Formula, Space group, Case, Theory, Result
Cs2LiY(BH4)6, No. 202, -, r²SCAN + SOC, spin-orbit-induced spin splitting in the valence band 0.00 meV; spin-splitting parameter α of the valence band 0.00 eV Å; split-off gap in the conduction band 0.035 eV; spin splitting of the conduction band 0.00 meV; conduction-band spin-splitting coefficient α 0.00 eV Å
LiMg(NH3)2(BH4)3, No. 176, -, r2SCAN, quadrupole asymmetry parameter for boron 0.03; B quadrupolar coupling magnitude 0.180 MHz; highest B NQR frequency 0.090 MHz; zz component of the N electric-field-gradient tensor in its principal axis system -6.51 ×10²¹ V/m²; quadrupole asymmetry parameter for nitrogen 0.00; N quadrupolar coupling magnitude 3.22 MHz
CrIr2, No. 62, Mössbauer hyperfine parameters of 193Ir, r2SCAN, average Mössbauer isomer shift (IS) referenced to iridium metal 0.73 mm/s
LaRhIr2B2, Cmmm, -, r2SCAN, Ir 5d orbital occupancy per atom 7.8; centre of gravity of the occupied Ir 5d states with respect to the Fermi energy -3.62 eV; B 2p orbital occupancy per atom 2.5; centre of gravity of the occupied B 2p states with respect to the Fermi energy -4.61 eV